Compound & Space group & Case & Theory & Remark & Result \\
\hline
Y$_{4}$S$_{3}$O$_{3}$ & Pnc2, no. 30 & - & DFT (LDA) & - & hole mass (harmonic mean over directions) 1.329 m_e \\
ordered GaAl$_{0.5}$In$_{0.5}$O$_{3}$ & R3, No. 146 & - & DFT-PBEsol & - & hole mass (harmonic mean over directions) 1.682 m_e; shear modulus (Hill average) 93.32 GPa; Young's modulus (Hill average) 242.6 GPa; highest zone-centre vibration of the computed cell 669.9 cm⁻¹; energy of mixing from GaAlO3 and GaInO3 in the R32 structure 3.619 meV/atom; Poisson's ratio (Hill average) 0.300 \\
MoSnHfS$_{6}$ & - & nanosheet & AM05 & doubtful: the gap is so narrow that the bands may be inverted & hole mass (harmonic mean over directions) 0.318 m_e \\
YLaBe$_{2}$O$_{5}$ & Cc, no. 9 & - & revTPSS & - & hole mass (harmonic mean over directions) 1.504 m_e \\
TiSiO$_{4}$ (titanium orthosilicate) & I4$_{1}$md, no. 109 & - & vdW-DF2 & - & hole mass (harmonic mean over directions) 1.615 m_e \\
PbSr$_{2}$Cs$_{3}$Cl$_{9}$ & P$\bar{3}$m1, no. 164 & - & DFT-PBEsol & doubtful & hole mass (harmonic mean over directions) 1.793 m_e \\
ordered Mg$_{0.5}$Cd$_{0.5}$Cl$_{2}$ & C2/m, no. 12 & - & DFT-r2SCAN & - & hole mass (harmonic mean over directions) 1.481 m_e \\
NiV$_{2}$O$_{6}$ (nickel(II) metavanadate) & C2/m, no. 12 & - & DFT (LDA) & doubtful & hole mass (harmonic mean over directions) 3.242 m_e \\
AlScInYN$_{4}$ & Cm, no. 8 & - & DFT-r2SCAN & doubtful & hole mass (harmonic mean over directions) 2.085 m_e \\
Ga$_{2}$In$_{5}$Al$_{3}$As$_{10}$ & Pm, no. 6 & - & DFT-r2SCAN & - & hole mass (harmonic mean over directions) 0.141 m_e; energy of mixing from In4GaAs5 and Al4GaAs5 in the Cm structure 5.917 meV/atom \\
Sb$_{2}$STe$_{2}$ & R3m, no. 160 & - & LDA (VWN) & - & hole mass (harmonic mean over directions) 0.228 m_e \\
PtSnS$_{2}$Se$_{2}$ & P2/m, no. 10 & nanosheet, 1 layer & rev-vdW-DF2 & - & hole mass (harmonic mean over directions) 0.513 m_e \\
TiHfPbCaO$_{6}$ & Pm, no. 6 & - & DFT-PBEsol & doubtful & hole mass (harmonic mean over directions) 1.663 m_e \\
ordered W$_{0.5}$Mo$_{0.5}$Te$_{2}$ & Pmma, no. 51 & - & rev-vdW-DF2 & doubtful & hole mass (harmonic mean over directions) 1.564 m_e \\
SnGeSe2 & Pmc21 & sheet, 3 layers & rev-vdW-DF2 & - & hole mass (harmonic mean over directions) 0.269 m_e \\
Zr$_{3}$HfSe$_{7}$S & C2, no. 5 & - & DFT-r2SCAN & doubtful & hole mass (harmonic mean over directions) 0.653 m_e \\
Al$_{2}$B$_{4}$P$_{5}$N & Cm, no. 8 & - & DFT-PBE & - & hole mass (harmonic mean over directions) 0.398 m_e; energy of mixing from Al6P5N and B6P5N in the P31m structure 80.56 meV/atom \\
Zn$_{2}$NaKF$_{6}$ & Fm$\bar{3}$m, no. 225 & - & vdW-DF-C09 & doubtful & hole mass (harmonic mean over directions) 1.095 m_e \\
Ga$_{2}$In$_{2}$SSe$_{3}$ & Cm, no. 8 & nanosheet, 1 layer & r²SCAN+D3(BJ) & doubtful & hole mass (harmonic mean over directions) 3.667 m_e \\
Al$_{2}$InYO$_{6}$ & R3, no. 146 & - & RPBE & - & hole mass (harmonic mean over directions) 1.670 m_e \\
Ta3NbO10 & P1 & - & DFT-r2SCAN & - & hole mass (harmonic mean over directions) 3.801 m_e \\
Li$_{3}$NaB$_{4}$O$_{8}$ & P1, no. 1 & - & DFT-PBEsol & doubtful & hole mass (harmonic mean over directions) 2.694 m_e \\
TaYBr$_{7}$Cl & P1, no. 1 & - & DFT (LDA) & doubtful & hole mass (harmonic mean over directions) 1.548 m_e \\
ordered In$_{0.5}$Ga$_{0.5}$S & P$\bar{3}$m1, no. 164 & - & PBE+D3 & - & hole mass (harmonic mean over directions) 0.362 m_e \\
Ga2Al3As5 & Cm & - & DFT-PBEsol & doubtful: it relaxed to a cell whose proportions differ from the given one's by over 8% & hole mass (harmonic mean over directions) 0.154 m_e \\
2H-tungsten(IV) telluride & - & - & DFT (LDA) & doubtful & hole mass (harmonic mean over directions) 0.480 m_e \\
InTeI & P2$_{1}$/c, no. 14 & nanosheet, 1 layer & r²SCAN+D3(BJ) & - & hole mass (harmonic mean over directions) 1.445 m_e \\
Cd$_{3}$F$_{2}$Cl$_{4}$ & I4/mmm, no. 139 & - & optB88-vdW & - & hole mass (harmonic mean over directions) 0.860 m_e \\
TiTlPSe$_{5}$ & C2/m, no. 12 & - & DFT-PBE & doubtful & hole mass (harmonic mean over directions) 1.155 m_e \\
LiSbO2 & P4mm & sheet, 2 layers & rVV10 & - & hole mass (harmonic mean over directions) 0.725 m_e \\
W2Se3Te & C2/m & - & DFT-PBE & - & hole mass (harmonic mean over directions) 0.949 m_e \\
AlB$_{2}$P$_{2}$As & P3m1, no. 156 & - & DFT-PBE & - & hole mass (harmonic mean over directions) 0.333 m_e; shear modulus (Hill average) 85.39 GPa; Young's modulus (Hill average) 204.1 GPa; elastic constant C11 226.1 GPa; elastic constant C12 44.89 GPa \\